With PET-OMat-S (machine-learned potential), we obtain for Fe2Co2Pd5Au3 (space group Cm) a shear modulus (Hill average) of 58.00 GPa, a Young's modulus (Hill average) of 154.2 GPa, a Poisson's ratio (Hill average) of 0.329, a longitudinal speed of sound in a polycrystal of 4.256 km/s, a transverse speed of sound in a polycrystal of 2.147 km/s and an elastic Debye temperature of 291.4 K. With PET-OMat-S (machine-learned potential), we obtain for Au7AgPdSn3 (space group Imm2) a shear modulus (Hill average) of 6.81 GPa, a Young's modulus (Hill average) of 19.97 GPa, a Poisson's ratio (Hill average) of 0.466, a longitudinal speed of sound in a polycrystal of 2.771 km/s, a transverse speed of sound in a polycrystal of 0.696 km/s and an elastic Debye temperature of 88.36 K. Calculations on Pb2NbIrO6 (space group Fm-3m) with r²SCAN yield a shear modulus (Hill average) of 41.91 GPa, a Young's modulus (Hill average) of 117.5 GPa, an elastic constant C11 of 346.8 GPa, an elastic constant C12 of 126.4 GPa and an elastic constant C44 of 18.96 GPa. Calculations on Cu2HgSiSSe3 (space group Cm) with PET-MAD-S 1.6 (machine-learned potential) yield a shear modulus (Hill average) of 25.55 GPa, a Young's modulus (Hill average) of 67.65 GPa, a Poisson's ratio (Hill average) of 0.324, a longitudinal speed of sound in a polycrystal of 4.051 km/s, a transverse speed of sound in a polycrystal of 2.067 km/s and an elastic Debye temperature of 247.3 K.